SevenNet-0 (machine-learned potential) gives Cu2PbSnTe4 (I-4) (+1.6% biaxial strain in the (100) plane) a volume of 33.7 A^3/atom. PET-OMat-S (machine-learned potential) predicts that zircon VLuO4 has a lowest ω_opt(Γ) (< 0 if imaginary) of 97.89 cm⁻¹.